DFT results

Sc5As4Se (space group I4/m) by PET-OMAD-S (machine-learned potential) -> C44 38.33 GPa, VRH Poisson's ratio 0.244, speed of sound (longitudinal, polycrystalline) 5.609 km/s, transverse sound velocity v_t of the polycrystalline aggregate 3.265 km/s, Debye temperature (elastic) 398.7 K
trigonal AlPGeS (space group P3m1) by r²SCAN+D3(BJ) -> compression modulus 38 GPa
cubic calcium metasilicate perovskite (space group Pm3̄m), under uniaxial strain of -3% in the [001] direction by PBEsol -> effective mass of electrons 0.40 mₑ
Nb15Sn (space group Pm-3m) by SCAN -> density of states N(E) averaged over approximately E_F ± 0.4 eV 1.094 states/eV per atom
monoclinic Ni₄CoFe₃ (space group C2/m) by PBEsol (remark: doubtful) -> density of states N(E) averaged over approximately E_F ± 0.2 eV 0.664 states/eV per atom, DOS spin polarization near E_F -44.20 %
monoclinic SnZnCu₂Se₂Te₂ (space group C2), +2.25% [001] uniaxial strain, lateral dimensions fixed by PBEsol -> density of states N(E) averaged over approximately E_F ± 0.2 eV 0.092 states/eV per atom, E(ε) − E(0) 2.900 meV/atom, uniaxial stress σ (positive in tension) 1.695 GPa
hexagonal Ag₂Sr₂PSb (space group P6̄m2) by PBEsol -> theoretical band-gap energy 0.0 eV
triclinic WV₂O₈ (space group P1), Cm ordering, 50% unlike pairs by PET-OMat-S (machine-learned potential) -> atomic volume 13 Å^3/atom
rhombohedral Ca₂LiNaBr₆ (space group R3) by HSE06 -> E_f -2.0 eV per atom
monoclinic Al₅InP₅Sb (space group Cm) by MACE-MPA-0 (machine-learned potential) -> compression modulus 84 GPa
rhombohedral Al₃Tl₂In₂As₇ (space group R3m) by SevenNet-0 (machine-learned potential) -> compression modulus 51 GPa
monoclinic SnZnCuAgSe₄ (space group C2), I4̄ ordering by PET-OMat-S (machine-learned potential) -> atomic volume 25 Å^3/atom